Simulation summary

tetragonal titanium ruthenium oxide (Ti2RuO6) [No. 113], spin polarisation off | r²SCAN | volumetric mass density: 5.19 g/cm3 | E_coh per atom: 6.21 eV per atom | electronic DOS g(EF): 0.175 per eV per atom
rhombohedral Ta-W-Fe compound Ta5W2Fe6 [No. 166] | r²SCAN | shear modulus: 106 GPa | Young's modulus: 272 GPa
Pt2TiGe [Pmm2] | r²SCAN | volumetric mass density: 12.67 g/cm3 | energy above the lowest-energy combination of other phases: 29 meV per atom | E_coh per atom: 5.82 eV per atom | electronic DOS g(EF): 0.13 per eV per atom
orthorhombic gallium selenide (GaSe) [No. 61] | vdW-DF-cx | volumetric mass density: 5.45 g/cm3; vs lab value: GaSe (hexagonal, layered): density 5.03 g/cm³
CuCdO2 [P21/m] | r2SCAN+U | net magnetization: 0.00 μB per atom
orthorhombic GdN4NbSi [No. 63] | r²SCAN | volumetric mass density: 7.23 g/cm3 | energy above the lowest-energy combination of other phases: 177 meV per atom | E_coh per atom: 6.15 eV per atom | electronic DOS g(EF): 0.03 per eV per atom
BaSrHf2N4 [P4/nmm] | r²SCAN | formation energy: -1.59 eV per atom
Mn2Fe3Ge [P63/mmc], (10-10) surface | r²SCAN | γ_surf: 1.73 J m⁻²
orthorhombic O4SiSn [No. 63] | r2SCAN+rVV10 | net magnetization: 0.00 μB per atom
rhombohedral Mn-Fe-Co compound Mn2FeCo2 [No. 166] | r²SCAN | net magnetization: 0.00 μB per atom
hexagonal scandium zirconium nickel silicide (Sc2ZrNi3Si3) [No. 187] | r²SCAN | formation energy: -0.85 eV per atom
orthorhombic FeGaO3 [Pna21], (112) surface | r2SCAN+U | γ_surf: 1.40 J m⁻²